bare Mo(110) vs. amorphous Si$_3$N$_4$ (4.3 nm⁻² NH$_2$, 4.3 nm⁻² NH), initial uptake of MoCl5 after the inhibitor butyl(dimethylamino)dimethylsilane (100 Pa; a layer with a one-molecule gap in each cell wherever it stays), precursor partial pressure 10 Pa / transition-state theory on rev-vdW-DF2//r2SCAN+rVV10 (no better than guessing on published processes) (remark: this method missed its lab check on sticking probabilities; first steps on ideal surfaces, not a film's selectivity; one patch of a glass that a learned potential made; the limits are for a further step that takes 1 s or no time; the slab has a lower form; this approach missed its lab check on selectivity; uptake on Mo(110) is rough; uptake on Si3N4 may be too high) / lower bound on log10 of the ratio of uptake rates, Mo(110) to Si$_3$N$_4$, at 550 °C 0.4 / maximum log10 ratio of uptake rates, Mo(110) over Si$_3$N$_4$, at 550 °C (upper bound) 1.4